gaseous RuH2(CO)3⁻, doublet, anion of: tricarbonyldihydridoruthenium; ωB97X-D3(BJ); θ_min(C–Ru–H): 82 °; largest carbon–ruthenium–hydrogen bond angle: 176 °; H–Ru–H angle: 86 °